Computed values

| crystal | symmetry | case | method | remark | result |
|---|---|---|---|---|---|
| K2AuBi | Cmcm | Ge-for-Bi substitution, 1 in 8 | HSE | - | substitution energy 1.25 eV |
| Ga2SSeTe | Cc | - | GGA-PBEsol | - | electron band mass 0.22 m₀ |
| ordered Sn0.5Ge0.5 | P-1 | - | GGA-PBEsol | - | density of states within about 0.4 eV of the Fermi energy 0.083 states/eV per atom |
| SnGeTe3 | Ima2 | - | GGA-PBEsol | - | formation energy per atom -0.09 eV per atom |
| ordered ZrBr2.5Cl0.5 | Amm2 | neutral Zr self-interstitial, 32-atom cell, from the pure elements | HSE06+D3(BJ) | doubtful: it includes the strain energy of another functional's geometry | formation energy 2.38 eV |
| SrYAu2Zn2 | P-3m1 | - | r2SCAN+SOC | - | density of states within about 0.2 eV of the Fermi energy 0.585 states/eV per atom |
| α-bismuth ferrite | - | Pt-for-Fe substitution, 1 in 8 | HSE | doubtful: it includes the strain energy of another functional's geometry | substitution energy 4.63 eV |
| PtTa2Se6 | - | neutral Pt-on-Se antisite (site 2 of 3) in a sheet, 27-atom cell | r²SCAN | - | geometric thickness (center to center of the outermost atoms) 4.003 Å; average outward displacement of the defect's nearest neighbors 0.073 Å; largest host-atom relaxation distance 0.135 Å |
| Ti3MoSi4 | Pmmm | Re-for-Mo substitution, 1 in 4 | GGA-PBEsol | - | density of states within about 0.4 eV of the Fermi energy 0.640 states/eV per atom |
| Pb4Cd2Sn2AsTe7 | Cm | middle pair | HSE | - | calculated HOMO-LUMO energy gap ΔEHL 0.000 eV |
| (110)-oriented VRhSb surface | F-43m | 10.6 Å film | GGA-PBEsol | - | WF 4.49 eV |
| (100)-oriented Co2Al surface | Cmmm | 8.0 Å film | r²SCAN | - | density of states within about 0.2 eV of the Fermi energy 0.526 states/eV per atom; spin polarization around the Fermi energy -29.41 %; highest spin magnetic moment among all atomic sites 2.079 Bohr magnetons |
| (0001)-oriented CaAu3Zn3 surface | P6_3/m | 10.5 Å film | r²SCAN | - | surface energy γ 0.83 J/m2 |
| ordered Ta0.5Nb0.5Ru3 | I4/mmm | neutral vacancy on the Ta sublattice, 32-atom cell, from the pure elements | GGA-PBEsol | - | formation energy 4.70 eV |
| NbW2Mo | - | (010) film, about 9 Å thick (on the ordered crystal's own axes), with V for the outermost Mo | GGA-PBEsol | - | calculated electronic band gap 0.00 eV |
| Zr6AuSn | Pm-3 | - | HSE | - | density of states within about 0.4 eV of the Fermi energy 0.626 states/eV per atom |